Simulation summary

[harmonic transition-state theory on RPBE//rev-vdW-DF2] step H2O2* → OOH* + H* on hfac-precovered Rh(111) (1.3 hfac/nm²), 1.57 nm² cell, hfac: hexafluoroacetylacetonate (remark: any barrier to entering the layer is left out; only an estimate, as no saddle converged; may be too fast, as any rise to the separated fragments isn't counted; a reactant or product has no intact minimum): common logarithm of the reaction probability per surface collision from the gas phase at 300 °C, layer blocking not included = -9.7